Computed values

phosphorus-doped 2H-MoS₂ (P63/mmc) at a doping level of 7.7×10²⁰ atoms/cm³ (2.08% S-site substitution), layered crystal in bulk form, neutral dopant superlattice, r2SCAN+rVV10 cell parameters of the undoped host, SOC excluded / r2SCAN on r2SCAN+rVV10 geometries (remark: the same calculation in HSE06 missed its lab check) / hole conductivity effective mass 0.901 m_0 / bare plasma frequency ωp 1.08 eV
Be-substituted InP (F-43m, 1.56% Be occupancy on the In site, 3.1×10²⁰ cm⁻³), regular array of uncharged dopant atoms, r2SCAN+rVV10-optimized cell of the undoped host, spin-orbit effects omitted / LAK on r2SCAN geometries (remark: the same calculation in HSE06 missed its lab check) / increase in the optical absorption threshold energy 0.201 eV / hole conductivity effective mass 0.548 m_0 / bare plasma frequency ωp 0.879 eV
HN(CH₃)₂* on the Ni-terminated δ-Ni₂Si(100) surface (axes b < a < c) / rev-vdW-DF2 / smallest bond length between N of the adsorbate and Ni of the surface 2.01 Å / intra-adsorbate C–N bond length 1.48 Å
single Ne atom interacting with a perfect free-standing monolayer of 1H-WSe₂, in its well within the opening / HSE06-D3(BJ) on r2SCAN+rVV10 geometries / computed gap between the highest occupied and lowest unoccupied states at Γ for a sheet supercell of 81 atoms 1.20 eV